{"formula": "KTaO3/KNbO3 on SrTiO3(001)", "xc": "a dielectric-dependent hybrid + spin-orbit coupling", "remark": "this method failed a lab check: barrier for electrons", "conduction band offset Ec(KNbO3) − Ec(KTaO3) [eV]": -0.672}
{"formula": "rhombohedral KPrO2(10-14) covered by tetragonal Sn(101), coincidence cell 3", "xc": "r2SCAN+rVV10", "shortest interatomic distance across the interface [Å]": 2.10, "potential step due to the interface dipole [eV]": 1.84}
{"formula": "rhombohedral Hf4CN3", "sg": "R-3m", "xc": "r²SCAN", "net spin moment [Bohr magnetons per atom]": 0.00}
{"formula": "tetragonal Ba7Bi3O2", "sg": "I4/mmm", "xc": "r²SCAN", "net spin moment [Bohr magnetons per atom]": 0.00}
{"formula": "hexagonal K3Sb(0001) on top of hexagonal MoTe2(0001)", "xc": "r2SCAN+rVV10 with HSE06 band edges", "valence band offset Ev(K3Sb) − Ev(MoTe2) [eV]": 0.694, "conduction band offset Ec(K3Sb) − Ec(MoTe2) [eV]": 0.354}
{"formula": "orthorhombic KCuO2(110) covered by cuprite Cu2O(111)", "xc": "r2SCAN+rVV10", "work per unit area to separate the interface into two free surfaces [J/m²]": 0.904, "shortest interatomic distance across the interface [Å]": 1.83, "potential step due to the interface dipole [eV]": 1.98}
{"formula": "Mo contact on BP(001)", "xc": "r2SCAN with HSE06 band edges", "remark": "this method failed a lab check: a barrier's change between two contacts on one III–V crystal; this method failed a lab check: a barrier's change between two nitrides or other such compounds on Si or Ge", "ΦBn [eV]": 1.57, "ΦBp [eV]": 0.375}
{"formula": "marcasite-type CuSe2(010) covered by tetragonal Sn(100)", "xc": "r2SCAN+rVV10", "work per unit area to separate the interface into two free surfaces [J/m²]": 0.710, "shortest interatomic distance across the interface [Å]": 2.76, "work function difference (Sn minus CuSe2) [eV]": -1.15}
{"formula": "Fm-3m TiN(100) on Pm-3m Na3OCl(100), fit 2", "xc": "r2SCAN+rVV10", "remark": "this method failed a lab check: work of separation", "work per unit area to separate the interface into two free surfaces [J/m²]": 0.672}
{"formula": "monoclinic Cu2GeS3(010) on top of cubic PoO2(110)", "xc": "r2SCAN+rVV10 with HSE06 band edges", "valence band offset Ev(Cu2GeS3) − Ev(PoO2) [eV]": 2.17}
{"formula": "R-3m Sb2Te3(0001) on R3m MoS2(0001)", "xc": "r2SCAN+rVV10 with HSE06 band edges", "valence band offset Ev(Sb2Te3) − Ev(MoS2) [eV]": 0.826, "conduction band offset Ec(Sb2Te3) − Ec(MoS2) [eV]": -0.373}
{"formula": "cubic Si(111) covered by monoclinic LaNbO4(22-1)", "xc": "r2SCAN+rVV10", "shortest interatomic distance across the interface [Å]": 1.71}
{"formula": "cubic K2SiF6(111) covered by monoclinic In2Ge2O7(110)", "xc": "r2SCAN+rVV10", "work per unit area to separate the interface into two free surfaces [J/m²]": 0.346, "shortest interatomic distance across the interface [Å]": 2.35, "potential step due to the interface dipole [eV]": 1.12}
{"formula": "orthorhombic Ca3GeO(121) on top of cubic Si(110)", "xc": "r2SCAN+rVV10 with HSE06 band edges", "valence band offset Ev(Ca3GeO) − Ev(Si) [eV]": 0.785, "conduction band offset Ec(Ca3GeO) − Ec(Si) [eV]": 0.279}
{"formula": "orthorhombic GeAsSe(001) covered by cubic AuZn(100)", "xc": "r2SCAN+rVV10", "remark": "this method failed a lab check: work of separation", "work per unit area to separate the interface into two free surfaces [J/m²]": 0.753}
{"formula": "β-Ba2TiO4(10-1) covered by fcc Rh(110)", "xc": "r2SCAN+rVV10", "shortest interatomic distance across the interface [Å]": 2.01, "potential step due to the interface dipole [eV]": 1.84}
{"formula": "fcc Au(111) covered by tetragonal Ta2B(101), coincidence cell 2", "xc": "r2SCAN+rVV10", "work per unit area to separate the interface into two free surfaces [J/m²]": 3.52, "shortest interatomic distance across the interface [Å]": 2.25, "work function difference (Ta2B minus Au) [eV]": -1.61}
{"formula": "hexagonal MnTe(10-10) covered by cubic TiN(100)", "xc": "r2SCAN+rVV10", "shortest interatomic distance across the interface [Å]": 3.11, "potential step due to the interface dipole [eV]": -1.59}
{"formula": "hexagonal WSe2(0001) covered by cubic La(111)", "xc": "r2SCAN+rVV10", "remark": "this method failed a lab check: work of separation", "work per unit area to separate the interface into two free surfaces [J/m²]": 1.13}
{"formula": "junction between Na0.5Ag0.5TaO3 and KTaO3, pseudomorphic on BaTiO3(001)", "xc": "a dielectric-dependent hybrid + spin-orbit coupling", "valence band offset Ev(Na0.5Ag0.5TaO3) − Ev(KTaO3) [eV]": 0.511, "calculated band gap of Na0.5Ag0.5TaO3 [eV]": 3.52, "calculated band gap of KTaO3 [eV]": 3.77}
{"formula": "I4mm Pb2ZrTiO6(110) [perovskite (100)] on R-3 CaSnO3(01-12)", "xc": "r2SCAN+rVV10 with HSE06 band edges", "valence band offset Ev(Pb2ZrTiO6) − Ev(CaSnO3) [eV]": 1.54}
{"formula": "I4/mmm Hf3Te2(001) on P63/mmc BN(0001)", "xc": "r2SCAN+rVV10", "remark": "this method failed a lab check: work of separation", "work per unit area to separate the interface into two free surfaces [J/m²]": 0.338}
{"formula": "Pm-3m Sc3InN(100) on P4/mmm TlAlF4(001)", "xc": "r2SCAN+rVV10", "shortest interatomic distance across the interface [Å]": 3.09, "potential step due to the interface dipole [eV]": 0.367}
{"formula": "junction between β-In0.25Ga1.75O3 and β-Al0.25Ga1.75O3, pseudomorphic on β-In0.25Ga1.75O3(−201)", "xc": "a dielectric-dependent hybrid + spin-orbit coupling", "conduction band offset Ec(β-Al0.25Ga1.75O3) − Ec(β-In0.25Ga1.75O3) [eV]": 0.139, "calculated band gap of β-In0.25Ga1.75O3 [eV]": 4.76, "calculated band gap of β-Al0.25Ga1.75O3 [eV]": 4.97}
{"formula": "orthorhombic K2S3(110) on top of TiO2(100) (P42/mnm)", "xc": "r2SCAN+rVV10 with HSE06 band edges", "valence band offset Ev(K2S3) − Ev(TiO2) [eV]": 2.09, "conduction band offset Ec(K2S3) − Ec(TiO2) [eV]": 1.08}
{"formula": "SiSe", "sg": "Pnma", "xc": "r2SCAN+rVV10", "average volume per atom [A^3/atom]": 21.9}
{"formula": "P4/mmm TaRu(101) on P-6m2 WN(0001)", "xc": "r2SCAN+rVV10", "work per unit area to separate the interface into two free surfaces [J/m²]": 6.16, "shortest interatomic distance across the interface [Å]": 2.41, "work function difference (TaRu minus WN) [eV]": -0.620}
{"formula": "monoclinic TiO(20-1) covered by fcc Pt(100)", "xc": "r2SCAN+rVV10", "work per unit area to separate the interface into two free surfaces [J/m²]": 4.37, "shortest interatomic distance across the interface [Å]": 2.39, "work function difference (Pt minus TiO) [eV]": 3.01}
{"formula": "Zn(0001) on top of Hf-terminated SrHfO3(101) (orthorhombic perovskite structure)", "xc": "r2SCAN+rVV10 with HSE06 band edges", "ΦBn [eV]": 2.53}
{"formula": "cubic Cd4OS3", "sg": "P-43m", "xc": "r²SCAN", "average volume per atom [A^3/atom]": 22.8}
{"formula": "hexagonal MoTe2(0001) covered by cubic KBr(100)", "xc": "r2SCAN+rVV10", "work per unit area to separate the interface into two free surfaces [J/m²]": 0.215, "shortest interatomic distance across the interface [Å]": 3.73, "potential step due to the interface dipole [eV]": -0.266}
{"formula": "cubic PrB6(111)/trigonal GaPO4(0001) Schottky contact", "xc": "r2SCAN+rVV10 with HSE06 band edges", "remark": "this method failed a lab check: a barrier's change between two metals on one substrate; 4f levels left out", "ΦBn [eV]": 2.62, "ΦBp [eV]": 4.09}